Calculated properties

Q: What does DLPNO-CCSD(T)/CBS//B3LYP-D4 plus ωB97M-V/SMD solvation give for Si-C bond cleavage of the Si(OH)3-CH2F cluster by the OH⁻ anion in aqueous solution (pristine or plasma-exposed low-k film model) (3 further explicit waters, etchant at 1 mol/L, associative path) (remark: this method missed its lab check)?
A: The ΔG‡ at 25 °C (maximum rise in G from the reactants or any prior minimum) is 103.7 kJ/mol and the log10(k_Eyring/s⁻¹) per bond at 25 °C with 1 mol/L etchant is -5.4.

Q: What does ωB97M-V/SMD//B3LYP-D4 give for the aqueous cleavage of the Ti-O bond of Ti(OH)2F-OTi(OH)3 (a cluster model of TiO2) by H3PO4 (3 further explicit waters, etchant at 1 mol/L, a path on which the metal first binds the new group) (remark: this method missed its lab check; the vibrations don't confirm a saddle; the metal has fewer neighbors than in many solids, so may react far more easily than its film; the metal may hold too few waters; ωB97M-V's barriers on metals are below measured ones; forms with a further bridge, which can be much lower, were left out)?
A: The ΔG‡ at 25 °C (maximum rise in G from the reactants or any prior minimum) is 49.7 kJ/mol and the log10(k_Eyring/s⁻¹) per bond at 25 °C with 1 mol/L etchant is 4.1.

Task: estimate the ωB97M-V/SMD//B3LYP-D4 result for the cleavage of the In–Sb bond by HBr in water for the In(OH)2(H2O)-SbH2 cluster model of InSb (3 further explicit waters, etchant at 1 mol/L, its parts already together, an alternative to the lowest path found, a path on which the metal first binds the new group) (remark: this method missed its lab check; the metal has fewer neighbors than in many solids, so may react far more easily than its film; the metal may hold too few waters; ωB97M-V's barriers on metals are below measured ones).
Answer: ΔG‡ at 25 °C (maximum rise in G from the reactants or any prior minimum) 145.9 kJ/mol

Task: estimate the r2SCAN-D4/SMD//B3LYP-D4 result for the aqueous cleavage of the Si-O bond of Si(OH)3-OPO(OH)2 (a cluster model of phosphosilicate glass) by HF with H3PO4 (3 further explicit waters, etchant at 1 mol/L, its parts already together, an alternative to the lowest path found, associative path) (remark: this method missed its lab check).
Answer: ΔG‡ at 25 °C (maximum rise in G from the reactants or any prior minimum) 45.1 kJ/mol

Q: What does ωB97M-V/C-PCM//B3LYP-D4 give for the aqueous cleavage of the Si-O bond of SiF3-OSiH3 (a cluster model of SiO2) by HF2⁻ (1 further explicit water, etchant at 1 mol/L, associative path) (remark: this method missed its lab check; with so few waters the barrier may be far off)?
A: The ΔG‡ at 25 °C (maximum rise in G from the reactants or any prior minimum) is 32.2 kJ/mol and the log10(k_Eyring/s⁻¹) per bond at 25 °C with 1 mol/L etchant is 7.2.

Q: What does PBE0-D3(BJ)/SMD//B3LYP-D4 give for the hydrolytic scission of the Si–O linkage of Si(NH2)3-OSiH3, a molecular model of silicon oxynitride, facilitated by NH3 in aqueous medium (3 further explicit waters, etchant at 1 mol/L, associative path) (remark: this method missed its lab check; probably overstates the barrier, as another protonated group would leave first)?
A: The Gibbs free energy of activation ΔG‡ at 25 °C for the greatest climb from the reactants or any previously reached minimum (whether or not on the path) is 73.0 kJ/mol and the log10(k_Eyring/s⁻¹) per bond at 25 °C with 1 mol/L etchant is 0.0.

Task: estimate the LC-ωPBE-D3(BJ)/SMD//B3LYP-D4 result for the cleavage of the In–O bond by NH3 in water for the In(OH)2(H2O)-OIn(OH)2(H2O) cluster model of In2O3 (3 further explicit waters, etchant at 1 mol/L, an alternative to the lowest path found, a path on which the metal first binds the new group) (remark: this method missed its lab check; the metal has fewer neighbors than in many solids, so may react far more easily than its film; the metal may hold too few waters; ωB97M-V's barriers on metals are below measured ones; forms with a further bridge, which can be much lower, were left out).
Answer: ΔG‡ at 25 °C (maximum rise in G from the reactants or any prior minimum) 46.0 kJ/mol

Q: What does DLPNO-CCSD(T)/CBS//B3LYP-D4 plus ωB97M-V/SMD solvation give for the aqueous cleavage of the Si-C bond of Si(OH)3-CH3 (a cluster model of a low-k organosilicate) by HF (no further explicit waters, etchant at 1 mol/L, an alternative to the lowest path found, direct path with no adduct) (remark: this method missed its lab check)?
A: The ΔG‡ at 25 °C (maximum rise in G from the reactants or any prior minimum) is 181.7 kJ/mol.

Task: estimate the r2SCAN-D4/SMD//B3LYP-D4 result for the aqueous cleavage of the Ge-H bond of Ge(SiH3)3-H (a cluster model of SiGe) by HF2⁻ with NH4⁺ (3 further explicit waters, etchant at 1 mol/L, its parts already together, direct path with no adduct) (remark: this method missed its lab check; ωB97M-V's barriers for Ge and SiGe are far above those from measured etch rates).
Answer: ΔG‡ at 25 °C (maximum rise in G from the reactants or any prior minimum) 125.0 kJ/mol and base-10 logarithm of the per-bond Eyring rate in s⁻¹ at 25 °C and a pre-associated etchant concentration of 1 mol L⁻¹ -9.1

Task: estimate the r2SCAN-D4/SMD//B3LYP-D4 result for the aqueous cleavage of the Si-N bond of Si(NH2)(OH)2-NHSiH3 (a cluster model of silicon nitride) by two HF (3 further explicit waters, etchant at 1 mol/L, its parts already together, associative path) (remark: this method missed its lab check; probably overstates the barrier, as another protonated group would leave first; ωB97M-V's Si-N barriers are far below those from measured etch rates).
Answer: ΔG‡ at 25 °C (maximum rise in G from the reactants or any prior minimum) 24.1 kJ/mol and base-10 logarithm of the per-bond Eyring rate in s⁻¹ at 25 °C and a pre-associated etchant concentration of 1 mol L⁻¹ 8.6

Task: estimate the ωB97M-V/C-PCM//B3LYP-D4 result for Si-O bond scission in SiF3-OAl(OH)2(H2O) (Al silicate cluster model) by aqueous F⁻ (3 further explicit waters, etchant at 1 mol/L, associative path) (remark: this method missed its lab check; the metal has fewer neighbors than in many solids, so may react far more easily than its film; the metal may hold too few waters; forms with a further bridge, which can be much lower, were left out).
Answer: ΔG‡ at 25 °C (maximum rise in G from the reactants or any prior minimum) 31.6 kJ/mol and log10(k_Eyring/s⁻¹) per bond at 25 °C with 1 mol/L etchant 7.3

Task: estimate the ωB97M-V/C-PCM//B3LYP-D4 result for the aqueous cleavage of the Hf-O bond of Hf(OH)3-OHf(OH)3 (a cluster model of HfO2) by H3PO4 (no further explicit waters, etchant at 1 mol/L, a path on which the metal first binds the new group) (remark: this method missed its lab check; the metal has fewer neighbors than in many solids, so may react far more easily than its film; the metal may hold too few waters; ωB97M-V's barriers on metals are below measured ones; forms with a further bridge, which can be much lower, were left out).
Answer: Gibbs free energy of activation ΔG‡ at 25 °C for the greatest climb from the reactants or any previously reached minimum (whether or not on the path) 82.9 kJ/mol and log10(k_Eyring/s⁻¹) per bond at 25 °C with 1 mol/L etchant -1.7

Task: estimate the r2SCAN-D4/SMD//B3LYP-D4 result for the aqueous cleavage of the Si-Ge bond of Si(OH)2-Ge on an edge of a ten-atom cage cut from silicon and capped with H, as on a (100) face, with Si elsewhere (a cluster model of SiGe) by water (3 further explicit waters, in pure water, associative path) (remark: this method missed its lab check; ωB97M-V's barriers for Ge and SiGe are far above those from measured etch rates).
Answer: ΔG‡ at 25 °C (maximum rise in G from the reactants or any prior minimum) 46.9 kJ/mol and log10 of the pseudo-first-order Eyring rate constant per bond in s⁻¹ at 25 °C in pure water 4.6

Q: What does r2SCAN-D4/SMD//B3LYP-D4 give for aq. H2O2 oxidation of In(OH)2(H2O)-PH2 (In-P bond, InP cluster model) (no further explicit waters, etchant at 1 mol/L, an alternative to the lowest path found, multistep oxidation) (remark: this method missed its lab check; the vibrations don't confirm a saddle; the metal has fewer neighbors than in many solids, so may react far more easily than its film; the metal may hold too few waters; ωB97M-V's barriers on metals are below measured ones)?
A: The ΔG‡ at 25 °C (maximum rise in G from the reactants or any prior minimum) is 73.6 kJ/mol.

Task: estimate the LC-ωPBE-D3(BJ)/SMD//B3LYP-D4 result for the aqueous oxidation of the Si-Ge bond of SiH3-GeH3 (a cluster model of SiGe) by H2O2 with HF (3 further explicit waters, etchant at 1 mol/L, its parts already together, multistep oxidation) (remark: this method missed its lab check; ωB97M-V's barriers for Ge and SiGe are far above those from measured etch rates).
Answer: ΔG‡ at 25 °C (maximum rise in G from the reactants or any prior minimum) 147.6 kJ/mol and base-10 logarithm of the per-bond Eyring rate in s⁻¹ at 25 °C and a pre-associated etchant concentration of 1 mol L⁻¹ -13.1

Q: What does LC-ωPBE-D3(BJ)/SMD//B3LYP-D4 give for the aqueous cleavage of the B-O bond of B(OH)2-OSi(OH)3 (a cluster model of borosilicate glass) by water (2 further explicit waters, in pure water, associative path) (remark: this method missed its lab check)?
A: The ΔG‡ at 25 °C (maximum rise in G from the reactants or any prior minimum) is 69.8 kJ/mol and the log10 of the pseudo-first-order Eyring rate constant per bond in s⁻¹ at 25 °C in pure water is 0.6.

Task: estimate the DLPNO-CCSD(T)/CBS//B3LYP-D4 plus ωB97M-V/SMD solvation result for the aqueous cleavage of the Si-Si bond of SiH2(NH2)-SiH3 (a cluster model of silicon-rich nitride) by F⁻ (3 further explicit waters, etchant at 1 mol/L, associative path) (remark: this method missed its lab check).
Answer: ΔG‡ at 25 °C (maximum rise in G from the reactants or any prior minimum) 78.3 kJ/mol and log10(k_Eyring/s⁻¹) per bond at 25 °C with 1 mol/L etchant -0.9

Task: estimate the LC-ωPBE-D3(BJ)/SMD//B3LYP-D4 result for Si-C bond cleavage of the SiF3-CF3 cluster by the HF2⁻ anion in aqueous solution (pristine or plasma-exposed low-k film model) (3 further explicit waters, etchant at 1 mol/L, a second alternative to the lowest path found, associative path) (remark: this method missed its lab check; rough, as a constrained structure stands in for a saddle).
Answer: ΔG‡ at 25 °C (maximum rise in G from the reactants or any prior minimum) 116.0 kJ/mol

Task: estimate the ωB97M-V/SMD//B3LYP-D4 result for OH⁻-mediated Si–O bond breaking with N(CH3)4⁺ participation in the SiO2 model compound Si(OSiH3)(OH)F-OSiH3 in water (3 further explicit waters, etchant at 1 mol/L, its parts already together, associative path) (remark: this method missed its lab check).
Answer: ΔG‡ at 25 °C (maximum rise in G from the reactants or any prior minimum) 58.9 kJ/mol and base-10 logarithm of the per-bond Eyring rate in s⁻¹ at 25 °C and a pre-associated etchant concentration of 1 mol L⁻¹ 2.5

Q: What does PBE0-D3(BJ)/SMD//B3LYP-D4 give for wet-chemical oxidation of the Si-Si bond in the silicon model cluster Si(OH)3-Si(OH)3 by aqueous HO2⁻ (3 further explicit waters, etchant at 1 mol/L, an alternative to the lowest path found, multistep oxidation) (remark: this method missed its lab check)?
A: The ΔG‡ at 25 °C (maximum rise in G from the reactants or any prior minimum) is 33.1 kJ/mol.

Q: What does ωB97M-V/C-PCM//B3LYP-D4 give for the aqueous reaction in which HF breaks the Ge-Ge bond of the Ge model cluster Ge(GeH3)(OH)2-GeH3 (2 further explicit waters, etchant at 1 mol/L, direct path with no adduct) (remark: this method missed its lab check; ωB97M-V's barriers for Ge and SiGe are far above those from measured etch rates)?
A: The ΔG‡ at 25 °C (maximum rise in G from the reactants or any prior minimum) is 149.8 kJ/mol and the log10(k_Eyring/s⁻¹) per bond at 25 °C with 1 mol/L etchant is -13.4.

Task: estimate the ωB97M-V/C-PCM//B3LYP-D4 result for Si–N bond cleavage in the silicon nitride cluster model Si(NH2)(OH)2-N(SiH3)2 by F⁻ with NH4⁺ in aqueous solution (3 further explicit waters, etchant at 1 mol/L, its parts already together, associative path) (remark: this method missed its lab check; ωB97M-V's Si-N barriers are far below those from measured etch rates).
Answer: ΔG‡ at 25 °C (maximum rise in G from the reactants or any prior minimum) 58.0 kJ/mol and base-10 logarithm of the per-bond Eyring rate in s⁻¹ at 25 °C and a pre-associated etchant concentration of 1 mol L⁻¹ 2.6

Q: What does r2SCAN-D4/SMD//B3LYP-D4 give for Si-O bond breaking by HF2⁻(aq) in SiO2 modeled as a Si(OSiH3)(OH)2-OSiH3 cluster (4 further explicit waters, etchant at 1 mol/L, an alternative to the lowest path found, associative path) (remark: this method missed its lab check)?
A: The ΔG‡ at 25 °C (maximum rise in G from the reactants or any prior minimum) is 54.8 kJ/mol.

Q: What does LC-ωPBE-D3(BJ)/SMD//B3LYP-D4 give for the Si–N bond-breaking reaction between H2PO4⁻ and a cluster mimicking silicon nitride (Si(NH2)(OH)2-NHSiH3) under aqueous conditions (3 further explicit waters, etchant at 1 mol/L, associative path) (remark: this method missed its lab check; probably overstates the barrier, as another protonated group would leave first; ωB97M-V's Si-N barriers are far below those from measured etch rates)?
A: The ΔG‡ at 25 °C (maximum rise in G from the reactants or any prior minimum) is 41.2 kJ/mol and the log10(k_Eyring/s⁻¹) per bond at 25 °C with 1 mol/L etchant is 5.6.

Q: What does LC-ωPBE-D3(BJ)/SMD//B3LYP-D4 give for the aqueous cleavage of the Ge-O bond of Ge(OH)3-OSiH3 (a cluster model of SiGe's oxide) by HF2⁻ (no further explicit waters, etchant at 1 mol/L, associative path) (remark: this method missed its lab check; with so few waters the barrier may be far off)?
A: The ΔG‡ at 25 °C (maximum rise in G from the reactants or any prior minimum) is 31.7 kJ/mol and the log10(k_Eyring/s⁻¹) per bond at 25 °C with 1 mol/L etchant is 7.2.

Task: estimate the PBE0-D3(BJ)/SMD//B3LYP-D4 result for the aqueous oxidation of the Si-H bond of Si(CH3)3-H (a cluster model of hydrogen-rich SiC or SiCO) by HO2⁻ (3 further explicit waters, etchant at 1 mol/L, a second alternative to the lowest path found, multistep oxidation) (remark: this method missed its lab check).
Answer: ΔG‡ at 25 °C (maximum rise in G from the reactants or any prior minimum) 104.7 kJ/mol

Task: estimate the LC-ωPBE-D3(BJ)/SMD//B3LYP-D4 result for P–O scission by H3PO4(aq) in PO(OH)2-OPO(OH)2 (PSG cluster model) (3 further explicit waters, etchant at 1 mol/L, an alternative to the lowest path found, associative path) (remark: this method missed its lab check).
Answer: ΔG‡ at 25 °C (maximum rise in G from the reactants or any prior minimum) 110.2 kJ/mol

Q: What does ωB97M-V/C-PCM//B3LYP-D4 give for Si–N bond cleavage by H3PO4 together with H3O⁺ in the silicon nitride cluster model Si(NH2)3-NH2 in aqueous solution (3 further explicit waters, etchant at 1 mol/L, its parts already together, an alternative to the lowest path found, associative path) (remark: this method missed its lab check; ωB97M-V's Si-N barriers are far below those from measured etch rates)?
A: The ΔG‡ at 25 °C (maximum rise in G from the reactants or any prior minimum) is 80.1 kJ/mol.

Q: What does r2SCAN-D4/SMD//B3LYP-D4 give for the aqueous reaction Si(NH2)2(OH)-NHSiH3 + F⁻ (Si–N cleavage, SiN_x cluster model) (1 further explicit water, etchant at 1 mol/L, associative path) (remark: this method missed its lab check; with so few waters the barrier may be far off; ωB97M-V's Si-N barriers are far below those from measured etch rates)?
A: The ΔG‡ at 25 °C (maximum rise in G from the reactants or any prior minimum) is 46.5 kJ/mol and the log10(k_Eyring/s⁻¹) per bond at 25 °C with 1 mol/L etchant is 4.7.

Task: estimate the LC-ωPBE-D3(BJ)/SMD//B3LYP-D4 result for the oxidative attack of aqueous ClO⁻ on the Ge–Si bond of the GeH2(OH)–SiH3 cluster model of SiGe (3 further explicit waters, etchant at 1 mol/L, multistep oxidation) (remark: this method missed its lab check; only the oxidant's O transfer was searched, and its Cl transfer may be much faster; ωB97M-V's barriers for Ge and SiGe are far above those from measured etch rates).
Answer: ΔG‡ at 25 °C (maximum rise in G from the reactants or any prior minimum) 52.6 kJ/mol and log10(k_Eyring/s⁻¹) per bond at 25 °C with 1 mol/L etchant 3.6

Task: estimate the DLPNO-CCSD(T)/CBS//B3LYP-D4 plus ωB97M-V/SMD solvation result for the aqueous reaction of water with the SiGe model cluster Ge(SiH3)(OH)2-SiH3 that breaks the Ge–Si bond (no further explicit waters, etchant at 1 mol/L, direct path with no adduct) (remark: this method missed its lab check; ωB97M-V's barriers for Ge and SiGe are far above those from measured etch rates).
Answer: ΔG‡ at 25 °C (maximum rise in G from the reactants or any prior minimum) 195.2 kJ/mol and log10 of the pseudo-first-order Eyring rate constant per bond in s⁻¹ at 25 °C in pure water -21.4

Q: What does PBE0-D3(BJ)/SMD//B3LYP-D4 give for Ge–Ge bond scission in the Ge model cluster Ge(OH)2F–GeH3 by F⁻(aq) (3 further explicit waters, etchant at 1 mol/L, an alternative to the lowest path found, associative path) (remark: this method missed its lab check; ωB97M-V's barriers for Ge and SiGe are far above those from measured etch rates)?
A: The ΔG‡ at 25 °C (maximum rise in G from the reactants or any prior minimum) is 137.5 kJ/mol.